Simulation summary

Task: estimate the HSE06 result for AlMg (Pm-3m).
Answer: density of states within about 0.2 eV of the Fermi energy 0.320 states/eV per atom and Fermi-surface average of vF 14.67 10⁵ m/s

Task: estimate the r2SCAN+rVV10 result for Zr3AgZn2 (P4/mmm) (+0.8% biaxial strain in the (001) plane).
Answer: density of states within about 0.2 eV of the Fermi energy 0.628 states/eV per atom, E_strain 0.678 meV atom⁻¹ and avg. in-plane stress (+ = tension) 0.612 GPa

Q: What does HSE06 give for CuMg3Zn2 (Amm2) (in the unit cell of AgMg3Zn2)?
A: The density of states within about 0.2 eV of the Fermi energy is 0.234 states/eV per atom.

Q: What does PBEsol give for IrMgSc2 (P4/mmm)?
A: The density of states within about 0.2 eV of the Fermi energy is 0.628 states/eV per atom, the direction-averaged Drude plasma frequency is 4.312 eV, the ab-plane unscreened plasma frequency is 4.074 eV, the Drude plasma energy ħω_p along the c axis is 4.752 eV, the direction-averaged ρλ is 13.63 10⁻¹⁶ Ω m² and the bulk resistivity × MFP, basal plane is 14.48 10⁻¹⁶ Ω m².

Q: What does HSE06 give for GaGePt (F-43m) (in the unit cell of CoGaGe)?
A: The density of states within about 0.2 eV of the Fermi energy is 0.273 states/eV per atom and the Fermi-surface average of vF is 11.09 10⁵ m/s.

Q: What does r²SCAN give for MoAl2Cu (Pmmm)?
A: The density of states within about 0.2 eV of the Fermi energy is 0.502 states/eV per atom, the Fermi-surface average of vF is 5.457 10⁵ m/s, the direction-averaged Drude plasma frequency is 5.710 eV and the direction-averaged ρλ is 9.318 10⁻¹⁶ Ω m².

Q: What does PBEsol give for BaO6Sb2 (P4/mmm) (under biaxial strain of +1% in the (001) plane)?
A: The density of states within about 0.2 eV of the Fermi energy is 0.251 states/eV per atom, the E_strain is 2.756 meV atom⁻¹ and the avg. in-plane stress (+ = tension) is 2.994 GPa.

Task: estimate the r²SCAN result for AlAsGa3N3 (P3m1).
Answer: density of states within about 0.2 eV of the Fermi energy 0.109 states/eV per atom

Q: What does HSE06 give for CrTi4 (I4/m) (under biaxial strain of -1.5% in the (001) plane)?
A: The density of states within about 0.2 eV of the Fermi energy is 0.807 states/eV per atom, the E_strain is 5.810 meV atom⁻¹ and the avg. in-plane stress (+ = tension) is -3.710 GPa.

Q: What does r²SCAN give for Fe2P-type CoNiP?
A: The density of states within about 0.2 eV of the Fermi energy is 0.565 states/eV per atom.

Task: estimate the N12 result for AuGeLu (P6_3mc) (uniaxial strain ε = -2% along [1-100]).
Answer: density of states within about 0.2 eV of the Fermi energy 0.185 states/eV per atom

Q: What does optB88-vdW give for Al3Ca3Cd2Zn (P-62m)?
A: The density of states within about 0.2 eV of the Fermi energy is 0.407 states/eV per atom.

Task: estimate the HSE06 result for CrP (I4_1md).
Answer: density of states within about 0.2 eV of the Fermi energy 0.588 states/eV per atom and Fermi-surface average of vF 3.671 10⁵ m/s

Task: estimate the HSE03 result for BiInMg (F-43m) (under an applied pressure of 3 GPa).
Answer: density of states within about 0.2 eV of the Fermi energy 0.235 states/eV per atom and Fermi-surface average of vF 7.659 10⁵ m/s

Task: estimate the r²SCAN result for CaCdSn (P6_3mc).
Answer: density of states within about 0.2 eV of the Fermi energy 0.080 states/eV per atom

Q: What does r2SCAN+SOC give for Mo2Ti (Cmme)?
A: The density of states within about 0.2 eV of the Fermi energy is 1.152 states/eV per atom.

Q: What does PBEsol give for GeNi (P6_3/mmc) (in the unit cell of NiSn)?
A: The density of states within about 0.2 eV of the Fermi energy is 0.603 states/eV per atom, the Fermi-surface average of vF is 6.035 10⁵ m/s and the maximum local spin moment is 0.000 μ_B.

Q: What does HSE12 give for GeV (P2_13)?
A: The density of states within about 0.2 eV of the Fermi energy is 0.268 states/eV per atom.

Task: estimate the SCAN result for RuRh2Pd (P4/mmm).
Answer: density of states within about 0.2 eV of the Fermi energy 1.054 states/eV per atom and Fermi-surface average of vF 4.750 10⁵ m/s

Q: What does revTPSS give for NTa2 (P6_3/mmc)?
A: The density of states within about 0.2 eV of the Fermi energy is 0.498 states/eV per atom.

Q: What does HSE12s give for Al2Ru (Pmmm)?
A: The density of states within about 0.2 eV of the Fermi energy is 0.120 states/eV per atom.

Task: estimate the r²SCAN result for Mo2C (R-3m).
Answer: density of states within about 0.2 eV of the Fermi energy 0.520 states/eV per atom, Fermi-surface average of vF 5.584 10⁵ m/s, direction-averaged Drude plasma frequency 6.125 eV, ab-plane unscreened plasma frequency 6.521 eV, Drude plasma energy ħω_p along the c axis 5.243 eV and direction-averaged ρλ 8.210 10⁻¹⁶ Ω m²

Task: estimate the PBEsol result for MgNiPdSc (F-43m).
Answer: density of states within about 0.2 eV of the Fermi energy 0.640 states/eV per atom, Fermi-surface average of vF 5.450 10⁵ m/s, Hill-averaged shear modulus GH 34.65 GPa, Hill-averaged Young's modulus 94.16 GPa, single-crystal elastic constant C11 134.8 GPa and single-crystal elastic constant C12 99.26 GPa

Q: What does PBEsol give for GaRh7 (Fm-3m)?
A: The density of states within about 0.2 eV of the Fermi energy is 1.023 states/eV per atom.